First-principles data

CdSb2O6 in P-31m, Mo substituting for Sb, 1 in 6 by vdW-DF (remark: doubtful: it includes the strain energy of another functional's geometry) => substitution energy -2.67 eV
orthorhombic SrPtCuGa$_{2}$ in Cmme, orthorhombic, tin substituting for gallium (Sn$_{Ga}$) (5-fold site), 1 in 12 by DFT-r2SCAN => substitution energy -0.05 eV
tetragonal MgBeSi$_{2}$As$_{4}$ in I-4, tetragonal, indium substituting for silicon (In$_{Si}$) (site 2 of 2), 1 in 10 by vdW-DF-cx (remark: doubtful: it includes the strain energy of another functional's geometry) => substitution energy 0.37 eV
VRh in P4/mmm, W substituting for V, 1 in 16 by DFT-PBEsol => substitution energy 0.43 eV
hexagonal Ti$_{3}$Rh$_{2}$In$_{3}$ in P-62m, hexagonal, tantalum substituting for titanium (Ta$_{Ti}$), 1 in 9 by DFT-PBEsol => substitution energy 0.95 eV
bcc V, substitutional bismuth impurity (Bi$_{V}$), 1 in 32 by DFT-r2SCAN => substitution energy 0.46 eV
Au8Ga3Sn2 in C2/m, Ge substituting for Ga (8-fold site), 1 in 6 by DFT-r2SCAN => substitution energy 0.68 eV
cinnabar HgTe, vanadium substituting for mercury, 1 in 12 by DFT-PBEsol => substitution energy 0.62 eV
tetragonal Cu$_{2}$ZnO$_{4}$ in I4$_{1}$/amd, tetragonal, gallium substituting for zinc (Ga$_{Zn}$), 1 in 4 by DFT-r2SCAN (remark: not the ground state) => substitution energy -1.58 eV
MgZrF6 in Fm-3m, V substituting for Zr, 1 in 4 by DFT-PBEsol => substitution energy 4.95 eV
rhombohedral perovskite LaCuO$_{3}$, tellurium substituting for copper (Te$_{Cu}$), 1 in 8 by DFT-HSE06 (remark: doubtful: it includes the strain energy of another functional's geometry) => substitution energy -5.58 eV
Ge2SSe in P3m1, Cl substituting for S (site 1 of 3), 1 in 12 by DFT-r2SCAN (remark: doubtful: it includes the strain energy of another functional's geometry) => substitution energy 0.41 eV